Computed values

Within r2SCAN ΔSCF on HSE06 geometries, an O atom (bonded to 1 H at 0.97 Å and 2 Hf at 2.18 to 2.25 Å; bonded to the added H; 1.1 Å into the amorphous HfO2 from the interface) at an O vacancy with added 2 H (charge +4; 0.3 Å into the amorphous In3GaZn2O8 from the interface) in a stack of amorphous HfO2 on amorphous In3GaZn2O8 (remark: atoms' shifts narrowly missed their lab check; one small model of the interface; includes a wider rearrangement of the stack; the passivant doesn't stay bonded at the defect) is found to have an O 1s binding energy shift relative to the average inside the defect-free amorphous HfO2 of 1.95 eV. a shorted capacitor of polar (Pca21) ZrO2 (001) between W-ended WN(0001) electrodes (8 cation planes thick, NiAs-type WN strained to fit the film, abrupt single-domain model, polarization counted from cubic fluorite) was studied in LDA on r2SCAN+rVV10 geometries (remark: the same calculation in r2SCAN+rVV10 missed its lab check; the electrode is strained by up to 6.8%; includes any change in the interface's bonding), where its ΔΦ_B for electrons (P away from electrode − P toward electrode) equals -0.20 eV. Within B3LYP-D4/C-PCM with no outer waters, [Ti(C3H5O3)(OH)(H2O)3]²⁺ dissolved in water (distorted octahedral, singlet, ligand bound by 1 alcohol O and 1 carboxyl O, protonated at carboxyl O; ligand, in any protonation state: L-lactate) is found to have a highest harmonic vibrational frequency of 3799 1/cm. Within r2SCAN, an O atom (bonded to 1 In and 2 Ga; 3.91 Å from the defect) at interstitial H (charge +1; as a hydroxyl; nearest metals Ga at 2.4 Å, Ga at 2.6 Å, Ga at 2.7 Å, In at 2.8 Å and In at 2.9 Å) in amorphous oxide of In and Ga in the atomic ratio 1:5 (remark: not checked against measurements; a learned potential made the glass; without the cell's charged background, about 0.2 eV higher per unit of positive charge; with the core hole its sign may differ) is found to have an initial-state O 1s binding energy relative to the average for oxygen in the defect-free film of -0.28 eV and an initial-state ΔBE(O 1s) vs. the same atom without the defect of -0.11 eV. the aqueous-phase F⁻ attack that cleaves the Si–N bond of the SiN_x model cluster SiF3-N(SiH3)2 (1 M etchant, 2 more waters treated explicitly, associative channel) was studied in DLPNO-CCSD(T)/CBS//B3LYP-D4 plus ωB97M-V/SMD solvation (remark: this method missed its lab check; ωB97M-V's Si-N barriers are far below those from measured etch rates), where its ΔG‡(25 °C, largest rise from reactants or any earlier minimum) equals 72.2 kJ mol⁻¹ and its lg(k/s⁻¹) per bond from Eyring theory at 25 °C and c(etchant) = 1 mol/L equals 0.1. the Ni_Ru substitution at the CSL Σ9 (221)[1-10] symmetric tilt boundary in RuAl (CsCl structure) (solute swapped for a Ru atom 1.3 Å from the plane of the boundary, one per 0.80 nm² of boundary area) was studied in r2SCAN (remark: not checked against measurements), where its E_seg relative to a substitutional site in bulk RuAl (negative if bound) equals 0.07 eV. atomic N adsorbed on GaN(10-10), with one NH2 on each top Ga and one H on each top N (coverage 1.01 per nm², reacted: N2H2 (with NH2 from the surface, on Ga)) was studied in RPBE-D3//r2SCAN+rVV10 (remark: not checked against measurements; other products may be lower), where its reactive adsorption energy E_ads vs. gas-phase adsorbate (more negative = stronger binding) equals -2.77 eV. A gold interstitial in zircon (ZrSiO4) was studied in HSE06, where its r_min(Au–O), charge state q = +3 equals 1.94 Å, its r_min(Au–O), charge state q = +2 equals 2.01 Å and its r_min(Au–O), charge state q = +1 equals 2.02 Å. The aluminum-zinc pair (Al(Si)–Zn(Si)) in diamond cubic Si (lowest formation energy configuration for each q) was studied in HSE06, where its Fermi level above E_V at which the stable charge state changes between 0 and -1, for a hydrostatic volume change of -1.5% equals 0.196 eV, its Fermi level above E_V at which the stable charge state changes between 0 and -1, for a hydrostatic volume change of +1.5% equals 0.213 eV, its (0/-1) transition level above the valence band maximum under -2% biaxial (001) in-plane strain, for the lowest-energy orientation equals 0.160 eV, its (0/-1) transition level above the valence band maximum under +2% biaxial (001) in-plane strain, for the lowest-energy orientation equals 0.094 eV, its Fermi level above E_V at which the stable charge state changes between 0 and -1, for the lowest-energy defect orientation at -1% strain under uniaxial stress along [110] equals 0.124 eV and its Fermi level above E_V at which the stable charge state changes between 0 and -1, for the lowest-energy defect orientation at +1% strain under uniaxial stress along [110] equals 0.196 eV. Cu on Zn's site next to interstitial Li in wurtzite ZnO (space group P63mc) (charge +1, spin 1/2, about C1 symmetry, nucleus: O with 1 Cu at 1.87 Å and 3 Zn at 1.97 to 2.00 Å, 1.87 Å from the atom with the most spin) was studied in r2SCAN on HSE06 geometries, where its e²qQ/h for ¹⁷O equals -1.48 MHz and its local spin population from Voronoi analysis equals 0.080 electrons. Within optB88-vdW on rev-vdW-DF2 geometries, an ordered monolayer of the thiol C18H38S (R-SH → RS* + H*, R = octadecyl, H* on a surface anion) on adsorbate-free α-Al2O3(0001) (5.11 molecules per square nanometre, with 1 in the computational cell) (remark: not checked against measurements) is found to have a monolayer formation energy per molecule from the uncoated substrate and the vapor (negative values favorable) of -3.48 eV. A sulfur interstitial in CoSi (space group P213, #198) (at 1 bar S2, assuming no compound formation) was studied in PBEsol on rescaled r2SCAN geometries (remark: not checked against measurements; the small cell strains the interstitial, raising its energy), where its log10 of the sulfur solubility (atoms per host atom) at 100 °C equals -82.7, its log10 of the sulfur solubility (atoms per host atom) at 400 °C equals -48.1 and its log10 of the sulfur solubility (atoms per host atom) at 800 °C equals -32.0. Within B3LYP-D4/C-PCM, the second intermediate species formed when an aqueous HF2⁻ ion breaks the germanium–oxygen bond of the GeO2 model compound Ge(OH)3-OGe(OH)3 (1 further explicit water, etchant at 1 mol/L, associative path; at this point: adduct) is found to have a length of the Ge–O bond to the leaving group of 2.047 Å, a germanium–fluorine distance in the new bond of 1.827 Å and an angle subtended at the central atom by the added group and the leaving group of 179 degrees. InSb (F-43m) at a substitutional Ge doping level of 4.5×10²⁰ cm⁻³ (Sb-site dopant fraction x = 3.12%) (periodic doping, neutral charge state, lattice vectors held at pristine r2SCAN+rVV10 values, SOC off) was studied in r2SCAN (remark: not checked against measurements), where its depth of the Fermi level below the VBM (pristine host, same hole density, compensating jellium) equals 0.199 eV. the gas-phase oxidative addition of SiH4 to Pt(CH2CHCH2)2 to form PtH(CH2CHCH2)2(SiH3) was studied in PW6B95-D3(BJ)//ωB97X-D3(BJ) (remark: the same calculation in ωB97M-V missed its lab check on activation energies), where its activation enthalpy at 298 K relative to the separated reactants on the singlet surface equals 34.8 kJ mol⁻¹. An N atom (in C4H13N2Si; bonded to 2 C and Si) of the adsorbed product of the step O-H* + SiH(NMe2)3 → O-SiH(NMe2)2* + HNMe2 on Ge(100)-(2×1), with one OH and one H on each dimer, and every OH on the same side of the row (coverage 0.78 per nm²) was studied in r2SCAN on r2SCAN+rVV10 geometries (remark: the product may have lower forms), where its Q_Bader of N (ground state) equals -1.57 e, its final-state partial charge on N from Bader analysis, including the charge of the core hole equals -1.34 e and its adsorbate's uptake of Bader electrons in response to core ionisation (overstates the charge transfer) equals 0.13.